First-principles data

- NaLiTaNbO6 in R3: PBEsol me* 1.20 m_e
- NaAgS in I4/mmm: PBE me* 0.44 m_e